Compound, System, Method, Remark, Calculated zone-center band gap of the bare supercell before adding the molecule [eV], Calculated supercell band gap at Γ with the unreacted molecule nearby [eV], Calculated transition-state band gap at Γ [eV], Calculated Eg(Γ) of the product cell [eV]
amorphous silicon oxycarbide with 9% C and no H (modelled as Si42C10O64), "reaction Si-C + CH3OH → Si-OCH3 + H-C of one molecule with one Si-C bond, at one 2.05 Å bond picked for a low transition state, with the attacked Si bonded to 2 O and 2 C, and the leaving C to 4 Si at angles of 100°, 101° and 113° to the bond", PBE0-D3(BJ) on r2SCAN+rVV10 geometries, the glass is a bond-switching model, 6.71, 6.19, 5.61, 6.63